Simulation summary

At the DFT-PBE level, SnGeO4 (Pnc2) shows a lattice constant a of 5.061 Å, a lattice constant b of 4.616 Å and a lattice constant c of 5.630 Å.

According to PBE+D3, the (11-20) surface of CuPt-ordered GaAlAs2 (R3m) (10.1 Å film) has an ionization potential of 5.12 eV.

At the DFT-PBEsol level, SnGe5 (Imm2) shows a lattice constant a of 4.117 Å, a lattice constant b of 12.36 Å, a lattice constant c of 5.834 Å, a density of 5.393 g/cm³, a mean distance to the nearest neighbour of 2.488 Å and a shortest distance between two atoms other than H of 2.464 Å.

According to HSE06@PBE, Sn_Pb (6-fold site) in minium (red lead) (substituted fraction x = 1/12) has a calculated widest gap near the Fermi level of 2.094 eV and a calculated gap between filled and empty levels of 2.094 eV. In the lab, undoped Pb3O4 (red lead, P42/mbc) shows a band gap of 2.25 eV.

At the PET-MAD-S 1.6 (machine-learned potential) level, the (11-20) facet of In2AlPSb2 (P3m1) (slab thickness = 6.5 Å) shows a surface energy of 0.45 J/m².

At the DFT-PBE level, V_Sn[0] (site 2 of 2) in MgZnSn2O6 (R3) (40-atom host supercell, chemical potentials taken from the elemental phases) shows a defect formation energy of 9.55 eV.

According to DFT-PBEsol, the (100) facet of vanadium dioxide(R) (slab thickness = 9.1 Å) has a surface energy of 0.70 J/m².

At the DFT (LDA) level, B substituting for C (next to 6 Mo) in NbMo3C2N2 (P3m1) (1 in 8) (remark: doubtful: it includes the strain energy of another functional's geometry) shows a substitution energy of 0.31 eV.

According to WC, Hf2ZrTiN4 (P2/m) has an energy of formation of -1.91 eV per atom.

At the PBE+D3 level, V_Cu[0] in Cu2GaAlO4 (P-3m1) (32-atom supercell at -1.2% (0001) epitaxial strain) (remark: doubtful) shows a net spin moment of the cell of 0.004 μB and a largest spin moment on one atom of 0.001 μB.

At the DFT-PBEsol level, W3Mo2 (Fmmm) shows a lattice constant a of 3.145 Å, a lattice constant b of 4.460 Å, a lattice constant c of 22.21 Å, a density of 15.85 g/cm³, a mean distance to the nearest neighbour of 2.716 Å and a shortest distance between two atoms of 2.709 Å.

According to PBE+D3(BJ), I_S in Hf2SSe2Te (P3m1) (substituted fraction x = 1/4) (remark: doubtful) has a density of states within about 0.4 eV of the Fermi level of 0.260 states/eV per atom.

According to DFT-HSE06, V_O[0] (site 2 of 2) in Mg2SnGeO6 (R3) (periodic cell with 40 atoms) has a calculated widest gap near the Fermi level of 3.251 eV and a calculated gap between filled and empty levels of 3.251 eV.

At the DFT-PBE level, the (100) surface of Zn3Ge (I4/mmm) (8.1 Å film) shows a mean distance to the nearest neighbour of 2.573 Å, a distance between the film's outermost nuclei of 8.742 Å and a shortest distance between two atoms of 2.511 Å.

At the SevenNet-0+D3(BJ) (machine-learned potential) level, a neutral S vacancy in demicheleite-(Br) (BiSBr) (Pnma) (24-atom cell, from the pure elements) shows a defect formation energy of 1.72 eV.

According to DFT-PBEsol, the (001) surface of FeRu (Fd-3m) (7.3 Å film) (remark: not the ground state; doubtful) has a density of states within about 0.2 eV of the Fermi level of 1.467 states/eV per atom.

At the rVV10 level, a sheet of α-tin monosulfide (Pnma) (2 ML) shows a mean distance to the nearest neighbour of 2.646 Å, a height between the outermost atoms of 8.676 Å and a mean spacing of the layers of 5.762 Å.

At the DFT-r2SCAN level, the (110) facet of HfW (Pm-3m) (slab thickness = 14.0 Å) shows a work function of 4.44 eV.

According to DFT-PBE, the (001) surface of MgSiO3 (Pnma) (4.8 Å film) has a calculated band gap of 3.28 eV. In experiments on bulk MgSiO3 (enstatite, Pbca), the band gap is 8.8 eV (300 K, normal-incidence specular reflectance).

At the MACE-MPA-0 (machine-learned potential) level, Sn3MgO4 (P-1) shows a bulk modulus of 32 GPa.

At the PBE+D3(BJ) level, 2H-tungsten diselenide shows a lattice constant a of 3.278 Å and a lattice constant c of 12.78 Å. Experiment gives it a = 3.3 Å.

According to DFT-PBEsol, Ge_Sb in indium antimonide-I (substituted fraction x = 1/16) has a lattice constant a of 6.490 Å, a mean distance from the doped site to its 4 nearest neighbours of 2.625 Å and a change in volume per atom of -1.380 %.

At the DFT-PBEsol level, a neutral As vacancy in Ga2AlP2As (P3m1) (24-atom cell, from the pure elements) (remark: doubtful) shows a defect formation energy of 3.51 eV.

At the DFT-r2SCAN level, Bi_Zn (site 3 of 3) in Mg2Zn3Te5 (Cm) (substituted fraction x = 1/9) (remark: doubtful) shows a net spin moment of the cell of 0.332 μB and a largest spin moment on one atom of 0.079 μB.